First-principles data

PBEsol on HSE06 geometries gives the F_O–Sc_Hf center in monoclinic hafnium oxide in P21/c, monoclinic (charge -1, spin 1/2, on the O site with 3 Hf at a mean 2.08 Å, about C1 symmetry, nucleus: Sc with 6 O at 2.05 to 2.31 Å and 1 F at 2.19 Å, part of the defect, 4.21 Å from the atom with the most spin) (remark: not checked against measurements) a nuclear quadrupole coupling constant of ⁴⁵Sc of -18.9 MHz.